With transition-state theory on HSE06-D3(BJ)//r2SCAN+rVV10, we obtain for the reaction N-H* + InMe3 → N-InMe2* + CH4 (first ligand exchange) on GaN(10-10), with one NH2 on each top Ga and one H on each top N (0.99 nm² cell) (remark: r2SCAN+rVV10 missed its lab check on barriers; a lower path may exist) a log10 of the rate constant (s⁻¹) for reaction from the adsorbed state at 100 °C of -4.5, a log10 of the rate constant (s⁻¹) for reaction from the adsorbed state at 200 °C of -0.7, a log10 of the rate constant (s⁻¹) for reaction from the adsorbed state at 300 °C of 1.7 and a log10 of the rate constant (s⁻¹) for reaction from the adsorbed state at 400 °C of 3.4.
With transition-state theory on RPBE//r2SCAN+rVV10, we obtain for the reaction O-GaEt2* + O3 → O-GaEt(OOOEt)* (oxidant's insertion; following O-H* + GaEt3 → O-GaEt2* + C2H6; the grafted Ga is bonded to one O and one OH of the surface) on α-cristobalite SiO2(101) with 4.9 single silanols per nm² (1.63 nm² cell) (remark: not checked against measurements; a barrierless path may exist; a higher saddle may lie on the way; one determinant describes ozone poorly; the saddle covers only a later part of the step) a common logarithm of the rate constant in s⁻¹ for going from the path's initial state over the barrier at 100 °C of 11.4, a common logarithm of the rate constant in s⁻¹ for going from the path's initial state over the barrier at 200 °C of 11.5, a common logarithm of the rate constant in s⁻¹ for going from the path's initial state over the barrier at 300 °C of 11.6 and a common logarithm of the rate constant in s⁻¹ for going from the path's initial state over the barrier at 400 °C of 11.6.
With transition-state theory on r2SCAN+rVV10, we obtain for the reaction O-H* + TiCp(NMe2)3 → O-Ti(C5H5)(NMe2)2* + HNMe2 (first ligand exchange) on hydroxylated Al2O3(0001) of the α phase, with 15.3 bridging OH groups per nm² (1.37 nm² surface cell) (remark: this method missed its lab check on barriers; a lower path may exist) a log10 of the rate constant (s⁻¹) for reaction from the adsorbed state at 100 °C of -6.7, a log10 of the rate constant (s⁻¹) for reaction from the adsorbed state at 200 °C of -2.6, a log10 of the rate constant (s⁻¹) for reaction from the adsorbed state at 300 °C of 0.0 and a log10 of the rate constant (s⁻¹) for reaction from the adsorbed state at 400 °C of 1.9.
With transition-state theory on r2SCAN+rVV10, we obtain for the etch step (*N)2SiF2 + HF(g) + H2O(g) → (*N)SiF3 + *NH + H2O(g) (HF breaking the Si-N back bond, with H2O as the proton's relay; once the site has reacted with 1 HF) on β-Si3N4(10-10) with 4.5 × 10¹⁴ NH2/cm² and 4.5 × 10¹⁴ NH/cm² (1.32 nm² supercell) (remark: this method missed its lab check on barriers; a lower path may exist) a log10 of the rate constant in s⁻¹ for reaction from the adsorbed state at 25 °C of -23.6, a log10 of the rate constant in s⁻¹ for reaction from the adsorbed state at 250 °C of -8.0 and a log10 of the rate constant in s⁻¹ for reaction from the adsorbed state at 600 °C of 0.4.
With transition-state theory on HSE06-D3(BJ)//r2SCAN+rVV10, we obtain for the reaction SiH2Cl2(g) → SiHCl2* + H* (dissociative adsorption) at the two atoms of one dimer (bare Si and bare Si) on bare Si(001)-(2×1) surface, biaxial strain +1.5% (surface cell area 2.44 nm²) (remark: r2SCAN+rVV10 missed its lab check on barriers) a log10 of the rate constant in s⁻¹ from the adsorbed state at 800 °C of 10.5 and a log10 of the rate constant in s⁻¹ from the adsorbed state at 1000 °C of 10.7.
With transition-state theory on ωB97M-V//r2SCAN+rVV10, we obtain for the reaction PH2C(CH3)3(g) → PHC(CH3)3* + H* (dissociative adsorption; PHC(CH3)3 goes to the Ga atom and H to the As atom) at two bonded surface atoms (bare Ga and bare As) on GaAs(110) surface without adsorbates (surface cell area 1.35 nm²) (remark: r2SCAN+rVV10 missed its lab check on barriers) a log10 of the rate constant in s⁻¹ from the adsorbed state at 400 °C of 0.4, a log10 of the rate constant in s⁻¹ from the adsorbed state at 550 °C of 2.8 and a log10 of the rate constant in s⁻¹ from the adsorbed state at 700 °C of 4.4.
Calculations on the reaction N2H4 → NH2* + NH2* (dissociative adsorption) on bare Pd(111) (1.05 nm² cell) with transition-state theory on rev-vdW-DF2//r2SCAN+rVV10 (remark: r2SCAN+rVV10 missed its lab check on barriers; its electronic state is in doubt) yield a log10 of the rate constant in s⁻¹ from the adsorbed state at 100 °C of 2.9, a log10 of the rate constant in s⁻¹ from the adsorbed state at 200 °C of 5.0, a log10 of the rate constant in s⁻¹ from the adsorbed state at 300 °C of 6.4 and a log10 of the rate constant in s⁻¹ from the adsorbed state at 400 °C of 7.4.
With transition-state theory on HSE06-D3(BJ)//r2SCAN+rVV10 with a ωB97M-V cluster correction, we obtain for the reaction CH3* + H* → CH4(g) (recombinative desorption) at the two atoms of one dimer (Ge-CH3 and Sn-H) on H-terminated Ge(001)-(2×1) except at the reaction site (surface cell area 2.56 nm²) (remark: r2SCAN+rVV10 missed its lab check on barriers; the surface rearranged as it relaxed) a log₁₀ of the first-order rate constant for barrier crossing at 300 °C, in s⁻¹ of -6.9, a log₁₀ of the first-order rate constant for barrier crossing at 400 °C, in s⁻¹ of -3.8 and a log₁₀ of the first-order rate constant for barrier crossing at 500 °C, in s⁻¹ of -1.6.